Calculated properties

Calculations on the neutral O interstitial in CuInMn2Se4 [I-42m] (32-atom cell, from the pure elements) with optPBE-vdW (remark: doubtful: it includes the strain energy of another functional's geometry) yield a formation enthalpy of -0.28 eV.

With PET-OMat-S (machine-learned potential), we obtain for a neutral Sc-site vacancy (site 2 of 3) in GaN6Sc5 [Pmmm] (48-atom cell, from the pure elements) a formation enthalpy of 8.95 eV.

With HSE06 hybrid DFT, we obtain for a neutral Sc-site vacancy (14-fold site) in Ga2MgRuSc4 [R-3m] (32-atom cell, from the pure elements) (remark: doubtful: it includes the strain energy of another functional's geometry) a formation enthalpy of 2.83 eV.

Calculations on a neutral Ta-site vacancy in C4Hf2NbTa [R-3m] (32-atom cell, from the pure elements) with SOGGA11 (remark: doubtful: it includes the strain energy of another functional's geometry) yield a formation enthalpy of 7.51 eV.